DFT results

With B3LYP, we obtain for RbCaI3 [Pnma] a computed bandgap energy of 4.94 eV.
With LDA, we obtain for Ni<sub>3</sub>Si [#221] a Voigt-Reuss-Hill Poisson ratio ν<sub>VRH</sub> of 0.294, a polycrystalline longitudinal sound velocity of 7.096 km/s, an isotropic aggregate V<sub>S</sub> of 3.835 km/s and a θ<sub>D</sub> from the mean sound velocity of 589.1 K.
With SevenNet-l3i5 (machine-learned potential), we obtain for W<sub>3</sub>MoCrN<sub>5</sub> [#156] a formation energy from the elements of -0.28 eV per atom.
With PET-OMat-S (machine-learned potential), we obtain for W<sub>5</sub>Co<sub>3</sub>Pt<sub>2</sub> [#123] a V/N of 14.1 Å3/atom.
With optB88-vdW, we obtain for Ga2TeSe [Cm] a V/N of 28.8 Å3/atom.
With HSE06, we obtain for Zr3Si3Sb8 [P-6] a computed bandgap energy of 0.00 eV.
Calculations on Sc<sub>2</sub>H<sub>3</sub>P<sub>3</sub>O<sub>9</sub> [#176] with PBE yield a softest optical mode frequency at q = 0 (negative if unstable) of 79.09 cm^-1.
Calculations on Zn<sub>4</sub>TeSe<sub>3</sub> [#215] (at a pressure of 2 GPa) with PBEsol+D3 yield a computed minimum direct energy gap of 0.986 eV.
Calculations on GaAl<sub>2</sub>AsSb<sub>2</sub> [#156] (under biaxial strain of -1.5% in the (0001) plane) with LDA yield a computed minimum direct energy gap of 0.366 eV.
Calculations on Cu2ZnPbS4 [Pmn21] with r2SCAN+D3(BJ) (remark: doubtful: it includes the strain energy of another functional's geometry) yield a relative total energy (I-4 phase taken as zero) of 8.99 meV/atom.
Calculations on TiW [Cmmm] (-2% biaxial strain in the (001) plane) with PBE (remark: without LO-TO splitting) yield a highest optical phonon frequency at Γ of 239 cm^-1.
With HSE06@PBE, we obtain for GeSi<sub>5</sub>N<sub>8</sub> [#6] (under biaxial strain of -1.6% in the (010) plane) a computed bandgap energy of 5.46 eV.